Q: What does LDA give for 3C-SiC?
A: The calculated widest gap near the Fermi level is 1.345 eV and the calculated gap between filled and empty levels is 1.345 eV.
Measurements on it find a band gap of 2.2 eV (β (cubic, diamond-type)).

Task: estimate the HSE12 result for the (10-10) La6AlSb2 surface [P-62m] (7.3 Å thick).
Answer: work function 2.6 eV

Task: estimate the HSE06 result for a P dopant on a Ge site (site 3 of 5) in SnGe5Si8 [Imm2] (1/10 substitution).
Answer: calculated gap between filled and empty levels 0.000 eV

Q: What does HSE06 give for Si substituting for As (6-fold site) in a sheet of As2Se3 (6.25% Si)?
A: The ionization potential is 4.4 eV.

Q: What does PET-OMat-S (machine-learned potential) give for the (101) surface of Fe5Pt4Pd [P4/mmm] (10.6 Å film)?
A: The surface energy is 2.1 J/m2.

Q: What does PBEsol give for Sc4AsP2Se [P4/mmm]?
A: The density of states within about 0.4 eV of the Fermi level is 0.240 states/eV per atom, the shear modulus (Hill average) is 65.22 GPa, the Young's modulus (Hill average) is 160.7 GPa, the highest zone-centre vibration of the computed cell is 306.2 cm⁻¹, the energy of mixing from Sc4As3Se and Sc4P3Se in the Pm-3m structure is 5.990 meV/atom and the Poisson's ratio (Hill average) is 0.232.

Q: What does r²SCAN give for the (11-20) ScTaN2 surface [P6_3/mmc] (4.6 Å thick)?
A: The mean distance to the nearest neighbour is 2.021 Å, the distance between the film's outermost nuclei is 3.147 Å and the shortest distance between two atoms is 1.931 Å.

Task: estimate the LDA result for FeRh3Al2 [P4/mmm].
Answer: density of states within about 0.4 eV of the Fermi level 0.565 states/eV per atom, spin polarisation near the Fermi level -52.15 % and largest spin moment on one atom 3.030 μB

Q: What does PBEsol give for the (010) surface of Cd4HgS5 [Imm2] (10.3 Å film)?
A: The electron affinity is 4.7 eV.

Task: estimate the PET-OMAD-S (machine-learned potential) result for Zn substituting for Ga in Ca2Cu3Ga2 [C2/m] (1 in 8).
Answer: substitution energy 0.4 eV

Task: estimate the PBEsol result for a neutral Si vacancy defect (site 1 of 2) in RuCoNi2Si8 [I4/mmm] (24 atoms per supercell) (remark: doubtful: it relaxed to a cell whose proportions differ from the given one's by over 8%).
Answer: density of states within about 0.4 eV of the Fermi level 0.352 states/eV per atom

Q: What does HSE06+D3 give for a two-dimensional crystal of ZnS2C2O6F6 [R-3] (layer number N = 1)?
A: The electron affinity is 1.0 eV.

Q: What does optB86b-vdW give for Y3NiAl3Ge2 [P-62m]?
A: The density of states within about 0.2 eV of the Fermi level is 0.505 states/eV per atom.

Task: estimate the EV93 result for Cs2RbFeF6 [Fm-3m].
Answer: magnetic moment 0.5 μB/atom

Task: estimate the r²SCAN result for a neutral S vacancy defect (site 1 of 2) in La4PtSeS2 [P2/m] (32 atoms per supercell).
Answer: density of states within about 0.4 eV of the Fermi level 0.711 states/eV per atom

Q: What does PBEsol give for an Al dopant on a Ge site in TiMoSiGe [Pmm2] (1/8 substitution)?
A: The density of states within about 0.4 eV of the Fermi level is 0.611 states/eV per atom.

Task: estimate the PET-OMat-S (machine-learned potential) result for a neutral Al vacancy in Hf2TaAlC3 [R3m] (28-atom cell, from the pure elements).
Answer: formation energy 3.8 eV

Q: What does mBEEF give for a (100) film of Pd2Au3In2 (about 9 Å thick (on the ordered crystal's own axes)) (remark: doubtful)?
A: The density of states within about 0.2 eV of the Fermi level is 0.398 states/eV per atom.

Task: estimate the r²SCAN result for Y2Au2Pb [P42/mnm].
Answer: formation energy -0.9 eV/atom

Q: What does r²SCAN give for the (001) V11Ir surface [Immm] (12.5 Å thick)?
A: The surface energy is 2.9 J/m2.

Q: What does PBEsol give for Li3Hg2In3S8 [P-4]?
A: The volume is 23 Å³/atom.

Q: What does SevenNet-l3i5 (machine-learned potential) give for a neutral Se-on-Te antisite defect (site 1 of 3) in Hg6SSe2Te3 [P1] (36-atom supercell, elemental reference states)?
A: The formation energy is -0.1 eV.

Task: estimate the r²SCAN result for Ni7Li4Cu [Pm].
Answer: mean distance from Cu to its 12 nearest neighbours 2.530 Å and mean distance from Li to its 12 nearest neighbours 2.543 Å

Q: What does LDA give for a Se dopant on a P site in La4GePTe2 [P2/m] (1/4 substitution) (remark: doubtful: it includes the strain energy of another functional's geometry)?
A: The substitution energy is -1.0 eV.